Simulation summary

ferroelectric o-phase (Pca21) Hf0.5Zr0.5O2 (001) layer between two grounded Mo (110) contacts, 8 cation planes thick, ordered alloy, bcc Mo strained to fit the film, single domain, polarization counted from cubic fluorite, with Sn in place of all the outermost cations at its top interface, at the bottom electrode / PBEsol on r²SCAN+rVV10 geometries (remark: the same calculation in r2SCAN+rVV10 missed its lab check; an interface reacted; includes any change in the interface's bonding) / electron barrier change ΔΦ_n upon polarization switching (away from the electrode minus toward it) 0.10 eV
(001)-oriented polar orthorhombic HfO2 (space group Pca2_1) between short-circuited carbon-terminated TaC(111) electrodes, 8 cation planes thick, rock-salt TaC strained to fit the film, single domain, polarization counted from cubic fluorite / r²SCAN+rVV10 (remark: this method missed its lab check; an electrode reconstructed; an interface reacted; includes any change in the interface's bonding) / electron barrier change ΔΦ_n upon polarization switching (away from the electrode minus toward it) -0.87 eV / effective screening length -0.059 angstrom